First-principles data

| Crystal | Symmetry | System | Method | Work function [eV] |
|---|---|---|---|---|
| Al3CoRu2(10-10) surface | No. 164 | 10.8-Å-thick slab | HSE06 | 4.52 |
| Ru2CsAs2(101) surface | No. 139 | 3.9-Å-thick slab | MGGAC | 4.23 |